Computed values

When ZrP2O6F2 (space group P-3m1) is calculated with DFT-PBEsol, the effective mass of electrons is 1.02 m_0.
When Ca6HfSe5S3 (space group Fmm2) is calculated with AK13, the effective mass of electrons is 0.98 m_0.
We ran DFT-r2SCAN on Bi2As2Se3O4 (space group Amm2) (remark: doubtful: the gap is so narrow that the bands may be inverted) and found that its effective mass of electrons is 0.37 m_0.
We ran DFT-PBEsol on LaSnSbO6 (space group P-31m) and found that its effective mass of electrons is 0.55 m_0.
We ran DFT-PBEsol on MgAl2GeN4 (space group I-42m) and found that its effective mass of electrons is 0.32 m_0.
We ran DFT-PBEsol on tetragonal KAg2PSe4 (space group I-42m, #121) (remark: doubtful: the gap is so narrow that the bands may be inverted) and found that its effective mass of electrons is 0.15 m_0.
We ran GLLB-SC on triclinic CdPbHg2Zn2S6 (space group P1, #1) and found that its effective mass of electrons is 0.47 m_0.
When orthorhombic Ag2GeS2Se (space group Cmc2_1, #36) is calculated with WC, the effective mass of electrons is 0.09 m_0.
We ran r2SCAN+D3(BJ) on monoclinic Sr2CaI6 (space group C2/m, #12) (remark: doubtful) and found that its effective mass of electrons is 0.62 m_0.
We ran EV93 on rhombohedral ordered Cd0.8Hg0.2S0.2Te0.8 (space group R3m, #160) and found that its effective mass of electrons is 0.08 m_0.
When monoclinic Ba2SiSe5 (space group Cm, #8) is calculated with DFT-r2SCAN, the effective mass of electrons is 0.99 m_0.
When monoclinic In2Al4Te5Se (space group Cm, #8) is calculated with MS-B86bl, the effective mass of electrons is 0.32 m_0.